DFT results

HfS$_{6}$VZr (P312) was studied in rMGGAC, where its largest spin moment on one atom equals 1.098 μB.

Within r2SCAN, Li2EuGeS4 (I-42m) (+0.75% biaxial strain in the (100) plane) is found to have a largest spin moment on one atom of 6.548 μB.

Within r2SCAN, F$_{6}$InVZn (P312) (spins antiparallel between neighbouring (10$\bar{1}$0) planes) is found to have a largest spin moment on one atom of 1.904 μB and an energy relative to the ferromagnetic start of 8.38 meV per V atom.

OPrSe$_{2}$V (C2/m) (-1% (001) biaxial strain) was studied in HSE06, where its largest spin moment on one atom equals 1.914 μB.

Al$_{16}$Rh$_{7}$V$_{6}$ (I4/mmm) was studied in PBE, where its largest spin moment on one atom equals 1.830 μB.

Sr2OsBiO6 (R-3) (on the lattice of Ba2OsBiO6) was studied in LAK (remark: doubtful: the run may have ended in a false, metastable or unconverged electronic or spin state), where its largest spin moment on one atom equals 0.000 μB.

Ba2UMnO6 (Fm-3m) was studied in TPSSh, where its largest spin moment on one atom equals 4.344 μB.

Within PBEsol+SOC, Ta2VO6 (P42/mnm) (remark: not the ground state) is found to have a largest spin moment on one atom of 2.297 μB and a largest orbital moment on one atom, in size of 0.055 μB.

Co$_{2}$K$_{3}$O$_{6}$Sc (Pnnm) was studied in r2SCAN, where its largest spin moment on one atom equals 2.800 μB.

Within LAK, namansilite (MnNaO$_{6}$Si$_{2}$) (FM) is found to have a largest spin moment on one atom of 3.713 μB.

Within LDA, KNaMnCl6 (P312) is found to have a largest spin moment on one atom of 2.760 μB.

Within HSE06, Cs$_{2}$F$_{6}$Fe (P$\bar{3}$m1) (spins antiparallel between neighbouring (10$\bar{1}$0) planes) is found to have a largest spin moment on one atom of 3.597 μB.

Within PBEsol+SOC, FeMgSn (P4/nmm) (moments aligned in the same direction) is found to have a largest spin moment on one atom of 2.265 μB and a largest orbital moment on one atom, in size of 0.100 μB.

Within r2SCAN+D3(BJ), PtS$_{6}$TiV (Cm) (ε$_{biax}$ = -3% in the (010) plane, all other strains zero) is found to have a largest spin moment on one atom of 1.168 μB, an energy relative to the unstrained cell of 13.30 meV/atom and a mean in-plane stress, positive in tension of -3.966 GPa.

CdMnS$_{2}$ (P$\bar{4}$m2) was studied in r2SCAN (remark: not the ground state), where its largest spin moment on one atom equals 4.453 μB.

Within PBEsol, Br$_{5}$ClCrCs$_{2}$ (I4mm) (spins antiparallel between neighbouring (101) planes) is found to have a largest spin moment on one atom of 2.204 μB and an energy relative to the ferromagnetic start of 12.31 meV per Cr atom.

C$_{12}$H$_{36}$Br$_{2}$P$_{4}$Tc (I$\bar{4}$2m) (at a pressure of 3 GPa) was studied in HSE06, where its largest spin moment on one atom equals 0.845 μB.

PuSe$_{2}$ (P4/nmm) was studied in HISS, where its largest spin moment on one atom equals 4.796 μB.

Within PBEsol+SOC, Hg2CrAl3O8 (R-3m) is found to have a largest spin moment on one atom of 2.840 μB and a largest orbital moment on one atom, in size of 0.026 μB.

Within HSE06, Ag$_{2}$Mn$_{2}$NiO$_{6}$ (R3) is found to have a largest spin moment on one atom of 2.998 μB.

CrMg$_{2}$N$_{4}$Ta (P2/m) was studied in PBEsol, where its largest spin moment on one atom equals 2.409 μB.

Sr2RuAlO6 (Fm-3m) (-1% biaxial strain in the (001) plane) was studied in HSE06 (remark: not the ground state), where its largest spin moment on one atom equals 2.067 μB, its energy relative to the unstrained cell equals 2.681 meV/atom and its mean in-plane stress, positive in tension equals -3.607 GPa.

CsNpAgS3 (Cmcm) was studied in HSE06, where its largest spin moment on one atom equals 2.932 μB.

FeGaI$_{6}$ (Cm) (at a pressure of 2 GPa) was studied in mTASK, where its largest spin moment on one atom equals 3.896 μB.